DFT results

ωB97M-V without VV10//ωB97X-D3(BJ) predicts that gaseous BH (name: boron monohydride) has a magnitude of the dipole moment of 1.50 D.

ωB97M-V without VV10//ωB97X-D3(BJ) gives gaseous Mo(NH2)4 (name: tetraamidomolybdenum) a magnitude of the dipole moment of 0.00 D.

rev-vdW-DF2 gives gaseous Ga(C11H13N2O)(Me)2 (C11H13N2O has SMILES CC([O-])=CC(C)=NCc1ccccn1) (from the crystal with space group Pnma, 4 formula units per primitive cell, hypothetical packing copied from the Al analogue) a net dipole moment of 5.92 D, a mean Ga–O bond distance of 2.061 Å, a mean Ga–N bond distance of 2.221 Å and a mean Ga–C bond distance of 1.978 Å.

ωB97M-V without VV10//ωB97X-D3(BJ) predicts that gaseous CH2FCF2 (name: 1,1,2-trifluoroethyl radical) has a magnitude of the dipole moment of 2.10 D.

rev-vdW-DF2 gives gaseous Ti(hmds)2Cl2 (from the crystal with space group P212121, 4 formula units per primitive cell) a net dipole moment of 2.93 D, a mean Ti–Cl bond distance of 2.237 Å and a mean Ti–N bond distance of 1.894 Å.

ωB97M-V without VV10//ωB97X-D3(BJ) gives gaseous PMe2(NEt2) (name: (diethylamino)dimethylphosphine) a magnitude of the dipole moment of 1.33 D.

ωB97M-V without VV10//ωB97X-D3(BJ) predicts that gaseous SeO2F (name: fluorodioxoselenium) has a magnitude of the dipole moment of 1.93 D.

scalar-relativistic r2SCAN predicts that a single gas-phase pair of neutral B and Cu atoms (lowest electronic state found, positive when Cu carries the partial positive charge) has a dipole moment at R = 0.35 Å of -2.04 D, a dipole moment at R = 0.4 Å of -2.44 D, a dipole moment at R = 0.45 Å of -2.80 D, a dipole moment at R = 0.5 Å of -2.69 D, a dipole moment at R = 0.6 Å of 0.01 D and a dipole moment at R = 0.7 Å of -0.03 D.

ωB97M-V without VV10//ωB97X-D3(BJ) gives gaseous InMe(SiH3) (name: methyl(silyl)indium) a magnitude of the dipole moment of 0.93 D.

ωB97M-V without VV10//ωB97X-D3(BJ) gives gaseous Ta(SiMe3)Cl4 (name: tetrachloro(trimethylsilyl)tantalum) a magnitude of the dipole moment of 1.67 D.

PBE0-D3(BJ) predicts that gaseous Co(C5Me5)2 has a magnitude of the dipole moment of 0.00 D, an ε_HOMO of -3.61 eV, a calculated H-L gap of 3.07 eV, a zero-point correction of 1165.1 kJ mol⁻¹, a standard molar entropy at 298 K of 707 J/(mol K) and a strongest infrared absorption peak, harmonic wavenumber of 3035 1/cm.

PBE0-D3(BJ) gives gaseous Co(nacnac)2 (nacnac: N,N'-dimethyl-2,4-pentanediiminato) a magnitude of the dipole moment of 0.00 D, an ε_HOMO of -4.90 eV, a calculated H-L gap of 4.64 eV, a zero-point correction of 1017.3 kJ mol⁻¹, a standard molar entropy at 298 K of 663 J/(mol K) and a strongest infrared absorption peak, harmonic wavenumber of 1543 1/cm.